Calculated properties

Calculations on ordered Ta0.8Nb0.2W (P4/mmm) with r²SCAN yield an optical reflectivity R at 450 nm of 50 %, an optical reflectivity R at 550 nm of 48 %, an optical reflectivity R at 633 nm of 55 % and an optical reflectivity R at 650 nm of 57 %. Calculations on SrNb7O9 (P4/mmm) with r²SCAN yield an optical reflectivity R at 450 nm of 41 %, an optical reflectivity R at 550 nm of 47 %, an optical reflectivity R at 633 nm of 45 % and an optical reflectivity R at 650 nm of 46 %. Calculations on BaPt2Ge2 (Cmcm) with r²SCAN yield an optical reflectivity R at 450 nm of 40 %, an optical reflectivity R at 550 nm of 48 %, an optical reflectivity R at 633 nm of 52 % and an optical reflectivity R at 650 nm of 52 %. With r²SCAN, we obtain for TmPdIn (P-62m) an optical reflectivity R at 450 nm of 50 %, an optical reflectivity R at 550 nm of 46 %, an optical reflectivity R at 633 nm of 51 % and an optical reflectivity R at 650 nm of 52 %. Calculations on Sr5Zn2Sn5 (C2/m) with r²SCAN yield an optical reflectivity R at 450 nm of 45 %, an optical reflectivity R at 550 nm of 48 %, an optical reflectivity R at 633 nm of 53 % and an optical reflectivity R at 650 nm of 53 %. With r²SCAN, we obtain for YIrAl5 (P4/mmm) an optical reflectivity R at 450 nm of 47 %, an optical reflectivity R at 550 nm of 53 %, an optical reflectivity R at 633 nm of 52 % and an optical reflectivity R at 650 nm of 52 %. With r²SCAN, we obtain for Mg2Ag3Zn2 (C2/m) an optical reflectivity R at 450 nm of 72 %, an optical reflectivity R at 550 nm of 67 %, an optical reflectivity R at 633 nm of 65 % and an optical reflectivity R at 650 nm of 65 %. With r²SCAN, we obtain for Sc6RhAs2 (P-62m) an optical reflectivity R at 450 nm of 34 %, an optical reflectivity R at 550 nm of 34 %, an optical reflectivity R at 633 nm of 46 % and an optical reflectivity R at 650 nm of 47 %. Calculations on Y2Pd2Pt4Si (I4/mmm) with r²SCAN yield an optical reflectivity R at 450 nm of 55 %, an optical reflectivity R at 550 nm of 57 %, an optical reflectivity R at 633 nm of 57 % and an optical reflectivity R at 650 nm of 57 %. With r²SCAN, we obtain for BaIr6Al12 (R-3m) an optical reflectivity R at 450 nm of 44 %, an optical reflectivity R at 550 nm of 41 %, an optical reflectivity R at 633 nm of 37 % and an optical reflectivity R at 650 nm of 35 %. Calculations on MgCu2P2 (P-3m1) with r²SCAN yield an optical reflectivity R at 450 nm of 17 %, an optical reflectivity R at 550 nm of 48 %, an optical reflectivity R at 633 nm of 60 % and an optical reflectivity R at 650 nm of 64 %. Calculations on Pd6AuIn2 (C2/m) with r²SCAN yield an optical reflectivity R at 450 nm of 51 %, an optical reflectivity R at 550 nm of 59 %, an optical reflectivity R at 633 nm of 63 % and an optical reflectivity R at 650 nm of 64 %. With r²SCAN, we obtain for Ba2Mg4AuGe3 (P-4m2) an optical reflectivity R at 450 nm of 47 %, an optical reflectivity R at 550 nm of 36 %, an optical reflectivity R at 633 nm of 39 % and an optical reflectivity R at 650 nm of 39 %. Calculations on SrZn2In2 (I4/mmm) with r²SCAN yield an optical reflectivity R at 450 nm of 57 %, an optical reflectivity R at 550 nm of 57 %, an optical reflectivity R at 633 nm of 61 % and an optical reflectivity R at 650 nm of 61 %. With r²SCAN, we obtain for ScCuAgGa (F-43m) an optical reflectivity R at 450 nm of 42 %, an optical reflectivity R at 550 nm of 57 %, an optical reflectivity R at 633 nm of 55 % and an optical reflectivity R at 650 nm of 54 %. With r²SCAN, we obtain for Sr4AgAuN2 (Amm2) an optical reflectivity R at 450 nm of 39 %, an optical reflectivity R at 550 nm of 43 %, an optical reflectivity R at 633 nm of 46 % and an optical reflectivity R at 650 nm of 46 %.